Computed values

[LAK on r2SCAN geometries] melt-quenched amorphous InGaZnO4 (quench rate 3 K/ps), Zn atom (neighbours O at 1.95, 1.97 and 2.03 Å; H at 1.61 Å; nearest metal Zn at 2.80 Å; 1.61 Å from the defect) at interstitial H (charge -1; as H on metal; nearest metals Zn at 1.6 Å, Zn at 1.9 Å, In at 2.5 Å, Zn at 2.7 Å and In at 2.8 Å) (remark: such values missed their lab check; a learned potential made the glass; usually not the lowest form at this charge; includes a lasting rearrangement of the glass): ⁶⁷Zn quadrupole coupling C_Q (eQV_zz/h) = -6.4 MHz, quadrupolar asymmetry = 0.53
[r²SCAN] amorphous In-Zn oxide (In:Zn = 1:3), Zn atom (bonded to 4 O; 2.86 Å from the defect) at an O vacancy holding one H (charge -1; as H on metal; the missing O was bonded to 1 In and 3 Zn; nearest metals Zn at 1.9 Å, Zn at 2.0 Å, Zn at 2.1 Å, In at 2.1 Å and Zn at 3.0 Å) (remark: such values missed their lab check; a learned potential made the glass; it may ionize in a larger cell; metals trap two of the electrons, and in HSE06 such forms are almost never as stable as charge +1): ⁶⁷Zn quadrupole coupling C_Q (eQV_zz/h) = 14.1 MHz, quadrupolar asymmetry = 0.67